Computed values

crystal  space group  system  functional  remark  result
an O vacancy holding two H in amorphous In-Ga-Zn oxide (In:Ga:Zn = 2:1:2)  -  -  r2SCAN meta-GGA  a learned potential made the glass; not checked against measurements  site-to-site variation (standard deviation) of the reaction energy per H, vacancy (q = 0) filled from H2 gas to give the filled vacancy (q = 0), Fermi level at CBM 0.19 eV; site-to-site variation (standard deviation) of the reaction energy per H, vacancy (q = +2) filled from H2 gas to give the filled vacancy (q = 0), Fermi level at CBM 0.28 eV
gaseous Hf(MeCp)2⁻  -  quartet, anion of: bis(methylcyclopentadienyl)hafnium  r2SCAN-D4//ωB97X-D3(BJ)  more diffuse functions might bind the anion more  electronic spin-state splitting E_doublet − E_quartet 0.22 eV
precursor complex in the gas-phase ligand metathesis of WO2Cl2 with Zn(C2H5)2 giving WO2(C2H5)Cl and Zn(C2H5)Cl  -  spin singlet  PW6B95-D3(BJ)//ωB97X-D3(BJ)  not checked against measurements  H − H(separated reactants) at 298 K -25.5 kJ mol⁻¹
beta-silicon nitride  P6_3/m  substitutional Zn on the Si site, spin-polarized, total moment 1 μB at charge state -1 and 0 μB at charge state -2  DD-r2SCAN  such barriers missed their lab check, and real ones can be far lower  Marcus barrier for hole capture in charge state -2 0.38 eV
rock-salt MgO  -  (001) film at +2% biaxial strain, space group I4/mmm, pseudocubic axes a ≤ b  DFT-LDA  the same calculation in r2SCAN+rVV10 missed its lab check; r2SCAN+rVV10 missed a lab check of how strain shifts anatase's soft mode  ω_soft (E ∥ a) 349 cm-1; soft-mode frequency along the b axis 349 cm-1; polar soft-mode frequency ωSM along c 458 cm-1; fractional soft-mode contribution to ε_ion along a 1; ratio of the soft-mode dielectric strength to the ionic permittivity along b 1; fractional soft-mode contribution to ε_ion along c 1
zinc-blende Si0.5Ge0.5  -  substitutional Ni on the Si site, alloy with ordered site occupancy, spin-only moment 1 μ_B at charge state +1, 2 μ_B at charge state 0  DD-r2SCAN  the same atoms are lower as another defect; the spin is unsure  configuration-coordinate difference ΔQ between the q = +1 and q = 0 equilibrium geometries 1.46 amu^½ Å; ΔR_max between charge states +1 and 0 0.06 Å
Si–N bond cleavage by aqueous OH⁻ in the silicon nitride cluster model Si(NHSiH3)3-NH2  -  3 additional explicit water molecules, 1 M etchant, associative mechanism  DLPNO-CCSD(T)/CBS//B3LYP-D4 plus ωB97M-V/SMD solvation  this method missed its lab check; the change with temperature is unreliable; ωB97M-V's Si-N barriers are far below those from measured etch rates  log10 of the Eyring rate constant per bond (s⁻¹) at 80 °C and 1 M etchant 2.4
interstitial H at the coincidence interface of Si-terminated CoSi2(111) with N-terminated wurtzite AlN(000-1)  -  one solute atom per 1.10 nm², with AlN strained 0.7% and 0.7% to fit a 9:13 surface-cell match at 13.9° rotation  r2SCAN meta-GGA  this method missed its lab check; an idealized interface, with no sites tried inside the AlN; the conductor would break within itself first; includes a transfer of charge that parted faces wouldn't have  effect of solute on work of separation, per solute atom, Rice-Wang (positive = cohesion-enhancing, negative = embrittling), AlN-side fracture surface carrying the solute -2.14 eV; change in work of separation per unit area, solute on the AlN fracture surface -0.31 J/m²